First-principles data

chalcopyrite AlAgS2, at 1 GPa by r2SCANh → calculated band gap 3.2 eV [observed: AlAgS2 (chalcopyrite, I-42d) at ambient pressure: band gap 3.13 eV]